Simulation summary

RuLaGeSi (P2_1/m) by r2SCAN meta-GGA => theoretical bandgap energy 0.00 eV
Li4SiO4 (Cmcm) by HSE06 hybrid DFT => theoretical bandgap energy 7.35 eV
Ga2PdLa8 (C2/m) by r2SCAN meta-GGA => theoretical bandgap energy 0.00 eV
MoTi3Bi6O18 (P1) by HSE06 hybrid DFT => theoretical bandgap energy 3.21 eV
Lu3TaO7 (Cmcm) by r2SCAN meta-GGA => theoretical bandgap energy 3.80 eV
BaZnSn (P-6m2) by HSE06 hybrid DFT => theoretical bandgap energy 0.00 eV
Cs2TeF7 (C2/c) by HSE06 hybrid DFT => theoretical bandgap energy 1.58 eV
HfFeSr2O6 (C2/m) by HSE06 hybrid DFT => theoretical bandgap energy 0.98 eV
C4H2ClN3O2 (Pna21) by HSE06 hybrid DFT => theoretical bandgap energy 3.97 eV
SrCu(SeO4)2 (P-1) by HSE06 hybrid DFT => theoretical bandgap energy 4.19 eV
C7H8AgN3O4 (P-1) by HSE06 hybrid DFT => theoretical bandgap energy 4.03 eV
V6O5F19 (P1) by HSE06 hybrid DFT => theoretical bandgap energy 3.54 eV
Rh3Cu5 (Cmmm) by r2SCAN meta-GGA => theoretical bandgap energy 0.00 eV
AuCaBaSb (F-43m) by HSE06 hybrid DFT => theoretical bandgap energy 0.80 eV
half-Heusler ZrFeTe by r2SCAN meta-GGA => theoretical bandgap energy 1.35 eV
Ti4GeSi (P4/mcc) by r2SCAN meta-GGA => theoretical bandgap energy 0.00 eV
MgIn2Se4 (R-3m) by HSE06 hybrid DFT => theoretical bandgap energy 1.29 eV
PdSc2Ge2 (P4/mbm) by HSE06 hybrid DFT => theoretical bandgap energy 0.00 eV
Nb8Ga (Fmmm) by r2SCAN meta-GGA => theoretical bandgap energy 0.00 eV
TiHSeCl (R3m) by HSE06 hybrid DFT => theoretical bandgap energy 2.00 eV
Ag6Cl5F (C2/m) by HSE06 hybrid DFT => theoretical bandgap energy 2.02 eV
PtBaCl6 (R-3m) by HSE06 hybrid DFT => theoretical bandgap energy 2.72 eV
FeRh2Ir8 (C2/m) by HSE06 hybrid DFT => theoretical bandgap energy 0.00 eV
NaAl2Br8 (C2/m) by HSE06 hybrid DFT => theoretical bandgap energy 0.00 eV
BaF2 (P-62m) by r2SCAN meta-GGA => theoretical bandgap energy 7.08 eV [lab value: BaF2 (Fm-3m): band gap 10.59 eV]
C21H16ClNO (P-1) by HSE06 hybrid DFT => theoretical bandgap energy 3.22 eV
MnFe2Cl8 (C2/m) by HSE06 hybrid DFT => theoretical bandgap energy 2.90 eV
SnFeF6 (C2/m) by HSE06 hybrid DFT => theoretical bandgap energy 2.47 eV
USbS (P4/nmm) by r2SCAN meta-GGA => theoretical bandgap energy 0.00 eV
SrNi2FeP3O12 (Imma) by HSE06 hybrid DFT => theoretical bandgap energy 3.44 eV
GaVPt2 (P4/mmm) by r2SCAN meta-GGA => theoretical bandgap energy 0.00 eV
elpasolite UNaCs2Cl6 by HSE06 hybrid DFT => theoretical bandgap energy 3.05 eV